Computed values

According to rev-vdW-DF2, the reaction CH3CHCHC* → CH2CHCHC* + H* on Mo(110) (remark: this method missed its lab check) has a forward barrier Ea,fwd, referenced to the adsorbed reactant of 0.49 eV.

According to r²SCAN+rVV10//rev-vdW-DF2, CHC* dissociation to C2* + H* on N/Ru(0001) with 5.9 N atoms/nm² (1.02 nm² cell) (remark: the same calculation in rev-vdW-DF2 missed its lab check on clean surfaces' barriers; the layer rearranges into a higher form than its reference, and a lower one may exist) has a forward barrier Ea,fwd, referenced to the adsorbed reactant of 1.80 eV, a transition-state energy relative to the separately adsorbed products of 1.16 eV and a change in transition-state energy from the clean surface, with both energies relative to the gas of 1.43 eV.